DFT results

AM05 predicts that Sr2Y2CP2 (space group P-6m2, #187) has an electronic density of states near the Fermi level (within about 0.4 eV) of 0.284 states/eV per atom.
AM05 gives a Te-for-P substitution (TeP) (site 1 of 3) in Ca2Cu6P5 (space group I4/mmm, #139) (doped with 10% tellurium) an electronic density of states near the Fermi level (within about 0.4 eV) of 0.311 states/eV per atom.
WC predicts that a neutral vacant Ni site (VNi) in L21-TiNi2Al (supercell of 32 atoms) has an electronic density of states near the Fermi level (within about 0.4 eV) of 0.771 states/eV per atom.
GGA-PBEsol predicts that a neutral W-on-Mo antisite (WMo) in ordered W0.875Mo0.125 (space group P-4m2, #115) (supercell of 32 atoms) has an electronic density of states near the Fermi level (within about 0.4 eV) of 0.462 states/eV per atom.
r²SCAN predicts that ordered Si0.5Sn0.375Ge0.125 (space group P-43m, #215) has an electronic density of states near the Fermi level (within about 0.4 eV) of 0.023 states/eV per atom.
rVV10 predicts that an As-for-Se substitution (AsSe) (site 1 of 6) in PdTaNbSe6 (space group Cm, #8) (1/30 substitution) has an electronic density of states near the Fermi level (within about 0.4 eV) of 0.263 states/eV per atom.
LDA gives Mo substituting for Ta in Ba2RuTaO6 (space group Fm-3m) (1 in 4) an electronic density of states near the Fermi level (within about 0.4 eV) of 0.315 states/eV per atom, a cell spin magnetic moment of 0.002 Bohr magnetons and a maximum local spin moment of 0.003 Bohr magnetons.
GGA-PBE gives ordered Pt2Ge0.25Si0.75 (space group Pm, #6) an electronic density of states near the Fermi level (within about 0.4 eV) of 0.186 states/eV per atom.